Crystal, Symmetry, System, Theory, Remark, Result, measured
Ag₂Au₅, No. 15, "(001) face, 3.7 Å film", PBEsol, -, work function 4.82 eV, -
Ge₃C₂, No. 44, "(110) face, 11.4 Å film", PBEsol, -, electron affinity 4.42 eV, -
WTiB₂, No. 38, -, WC, -, calculated band gap 0.00 eV, -
ordered Ta₁.₅Nb₀.₅CN, No. 187, "neutral tantalum on the niobium site, 32-atom cell", HISS, -, density of states within about 0.4 eV of the Fermi level 0.415 states/eV per atom, -
AgAu₂Pd₆, No. 12, "(001) face, 7.9 Å film", HSE06, -, calculated band gap 0.00 eV, -
ThCsS₂F, No. 11, "(100) face, 7.9 Å film", r2SCAN, -, ionization energy 5.36 eV, -
Ga₂V₂Nb, No. 12, -, HSE06, doubtful: it includes the strain energy of another functional's geometry, formation energy -0.28 eV/atom, -
M-type TaGdO₄, No. 15, "rhodium at the tantalum position, 1 in 4", PBEsol, -, lattice constant a 6.920 Å; lattice constant b 10.97 Å; lattice constant c 5.041 Å; mean distance from the doped site to its 4 nearest neighbours 1.910 Å; change in volume per atom -0.496 %, -
Al₆BP₇, No. 160, "neutral vacancy on the aluminum sublattice (site 5 of 6), 56-atom cell", HSE06, "doubtful: the moment doesn't fit the electron count, so bands are partly filled on this k-mesh", calculated widest gap near the Fermi level 0.696 eV; calculated gap between filled and empty levels 0.000 eV; net spin moment of the cell 1.5 μB; largest spin moment on one atom 0.409 μB, -
NiIrV₆, No. 200, "copper at the iridium position, 1 in 4", LDA, doubtful: it includes the strain energy of another functional's geometry, substitution energy 2.24 eV, -
AgScSe₂, No. 164, "zinc at the silver position, 1 in 9", HSE06, -, calculated widest gap near the Fermi level 1.077 eV; calculated gap between filled and empty levels 0.000 eV, -
orthorhombic WO₃, No. 60, -, r²SCAN+rVV10, -, calculated widest gap near the Fermi level 1.930 eV; calculated gap between filled and empty levels 1.930 eV, "WO3 (phase not stated): band gap = 2.7 eV (indirect, approximate)"
Ru2Rh3Pt4, C2/m, "(100) surface, 10.9 Å film", r2SCAN, -, work function 5.07 eV, -
Zr4SeS, C2/m, -, GFN1-xTB (tight binding), -, density of states within about 0.4 eV of the Fermi level 2.952 states/eV per atom, -
ordered Cd₀.₅Zn₀.₅Se₀.₇₅Te₀.₂₅, No. 160, "(112̄0) face, 10.5 Å film", HSE06, -, mean distance to the nearest neighbour 2.528 Å; distance between the film's outermost nuclei 9.076 Å; shortest distance between two atoms 2.396 Å, -
CrNaSe₂, No. 160, "chlorine at the selenium position (site 2 of 2), 1 in 14", r²SCAN+rVV10, -, net spin moment of the cell 22 μB; largest spin moment on one atom 3.285 μB, -
Mo₄V, No. 12, "(010) face, 8.7 Å film", HSE06, doubtful: it includes the strain energy of another functional's geometry, surface energy 3.25 J/m2, -
Ge₂Si₁₃C, No. 8, "tin at the silicon position (site 13 of 13), 1 in 39", optB88-vdW, doubtful: it includes the strain energy of another functional's geometry, substitution energy 0.71 eV, -
BiRuPb₂O₆, No. 14, "(001) face, 8.3 Å film", LDA, not the ground state, density of states within about 0.2 eV of the Fermi level 0.376 states/eV per atom; spin polarisation near the Fermi level 17.07 %; largest spin moment on one atom 1.381 μB, -
Nb5Al, Cmmm, "(010) surface, 20.4 Å film", r²SCAN+SOC, -, work function 4.79 eV, -
GaIn₅As₂Sb₄, No. 6, -, r2SCAN, -, lattice constant a 7.125 Å; lattice constant b 4.089 Å; lattice constant c 10.59 Å, -
NpLi₂Na₂O₅, No. 8, -, MACE-MPA-0 (machine-learned potential), -, bulk modulus 60 GPa, -
PdCuIn4, I422, "(100) surface, 9.9 Å film", HSE06, -, calculated band gap 0.00 eV, -
Sn8Ge3Si5, Pm, "Bi substituting for Sn (site 7 of 8), 1 in 16", r2SCAN, -, density of states within about 0.4 eV of the Fermi level 0.153 states/eV per atom, -
In₃ZnBa, No. 107, "aluminum at the zinc position, 1 in 5", WC, -, density of states within about 0.4 eV of the Fermi level 0.346 states/eV per atom, -
Ta2C, P-31m, "(10-10) surface, 17.1 Å film", LDA, doubtful: it includes the strain energy of another functional's geometry, surface energy 3.91 J/m2, -
Zn₃AgRh₂, No. 65, "(010) face, 12.7 Å film", HSE06, doubtful: it includes the strain energy of another functional's geometry, surface energy 1.69 J/m2, -
Al₂RuSc₃, No. 123, "nickel at the ruthenium position, 1 in 4", r2SCAN, -, lattice constant a 3.297 Å; lattice constant c 10.04 Å; mean distance from the doped site to its 8 nearest neighbours 2.773 Å; change in volume per atom -0.385 %, -
RbK5As2, P3m1, "(11-20) surface, 8.7 Å film", r2SCAN, -, electron affinity 2.05 eV, -
W₅Si₃, No. 15, "bismuth at the tungsten position (15-fold site), 1 in 20", HSE06, -, density of states within about 0.4 eV of the Fermi level 0.421 states/eV per atom, -
LaNiO3, R-3c, "V substituting for Ni, 25% V", r²SCAN-L, -, net spin moment of the cell 4.997 μB; largest spin moment on one atom 1.446 μB, -
BiSnGa, -, "(110)-oriented film, about 12 Å thick, with Al for the outermost Ga", HSE06, doubtful, density of states within about 0.2 eV of the Fermi level 0.389 states/eV per atom, -